Task: estimate the RPBE result for S hopping along the Rh/TiN coincidence interface (Rh(111) ∥ TiN(111), N-terminated) (matched at 16:13 surface cells, rotated by 13.9°, TiN strained by -0.4% and -0.4%) (remark: the same calculation in r2SCAN missed its lab check; an idealized interface).
Answer: total activation energy for diffusion along [-101] 1.36 eV, total activation energy for diffusion along [1-21] 1.36 eV, minimum activation energy over directions, referenced to bulk diffusion -0.72 eV and activation energy in the easiest direction minus the bulk value, plus the segregation energy -2.04 eV

Q: What does ωB97M-V/SMD//B3LYP-D4 give for the aqueous cleavage of the Si-N bond of Si(OSi(OH)3)(OH)2-NHSiH3 (a cluster model of nitride with silica on it) by OH⁻ with N(CH3)4⁺ (3 further explicit waters, etchant at 1 mol/L, its parts already together, associative path) (remark: this method missed its lab check)?
A: The G_rel of the reactant complex (RC) at 25 °C, with the infinitely separated reactants set to zero is -36.1 kJ mol⁻¹, the relative Gibbs energy of TS1 (Si-O bond forming and H transfer, 25 °C, separated reactants taken as zero) is 12.3 kJ mol⁻¹, the ΔG for forming the first intermediate, an adduct, from the separate reactants at 25 °C is -8.4 kJ mol⁻¹, the ΔG‡(TS2, H transfer) measured from the separated reactants at 25 °C is 17.3 kJ mol⁻¹, the ΔG of the second intermediate vs. separated reactants (adduct, 25 °C) is -6.0 kJ mol⁻¹ and the product-complex free energy at 25 °C, referenced to the free reactants is -59.8 kJ mol⁻¹.

Task: estimate the DFT (r2SCAN) result for an O atom (bonded to 1 In, 1 Ga and 2 Zn; 2.88 Å from the defect) at an O vacancy holding two H (charge 0; as two H on metals; the missing O was bonded to 1 In and 2 Zn; nearest metals Zn at 2.0 Å, In at 2.0 Å, Zn at 2.3 Å, In at 3.2 Å and Ga at 3.5 Å) in amorphous 3:1:2 indium-gallium-zinc oxide (remark: not checked against measurements; a learned potential made the glass; with the core hole its sign may differ).
Answer: O 1s XPS binding energy shift (initial-state approximation) referenced to the mean of all O sites in the defect-free film 0.41 eV and O 1s BE shift (initial state only, same atom, defective minus pristine) -0.02 eV

Q: What does DFT (PBEsol) give for the band of the bend of OH bonded to Hf and two Zr (the lower in wavenumber of 2 such; one mode per cell) at the reacting site before the step O-H* + O-HfCl3* → (O)2HfCl2* + HCl (earlier: HfCl4 binds at O-H and loses Cl as HCl) on hydroxylated monoclinic ZrO2(-111) (bridging OH density 4.5 nm⁻²) (1.3 nm² cell) (remark: not checked against measurements)?
A: The infrared intensity per cell for polarization perpendicular to the surface is 14 km/mol.

Task: estimate the PBE0-D3(BJ) on r2SCAN+rVV10 geometries result for one N2 molecule in a-Hf2Si2O5N2 (at one cell's lowest site, centred 2.57 Å from the nearest atom of the undisturbed glass, closest contact N to O 2.50 Å) (remark: not checked against measurements; a learned potential made the glass).
Answer: energy of solution from the gas phase (negative if energetically favourable) 0.99 eV

Q: What does PBE0-D3(BJ)//ωB97X-D3(BJ) give for the gas-phase dissociation Se(NEt2)(OH) → Se(OH) + NEt2 (remark: not checked against measurements)?
A: The dissociation energy at 0 K is 2.15 eV.

Q: What does ωB97X-D3(BJ) give for the transition state of the gas-phase protolysis Rh(MeCp)(chd) + PH3 → Rh(PH2)(chd) + MeCpH (singlet path; MeCpH: 1-methylcyclopentadiene, chd: 1,3-cyclohexadiene)?
A: The r_Rh–C (breaking bond) is 2.27 angstrom, the Mayer bond order (MBO) of the Rh–C bond being broken is 0.72, the r_H–P (breaking bond) is 1.72 angstrom, the Mayer bond order (MBO) of the H–P bond being broken is 0.46, the Rh-P distance (forming bond) is 2.26 angstrom and the Mayer bond order of the developing rhodium–phosphorus bond is 0.84.

Task: estimate the BEEF-vdW on rev-vdW-DF2 geometries result for an ordered monolayer of the phosphonic acid C7H9O3P (R-PO(OH)2 → RPO3H* + H*, R = benzyl, H* on a surface anion) on clean monoclinic WO3(001) (remark: this kind of calculation missed its lab check; at one density or more, protons moved, so the layer isn't quite the equation's product).
Answer: packing density with the lower energy per molecule (1.84 vs. 3.69) 3.69 molecules/nm²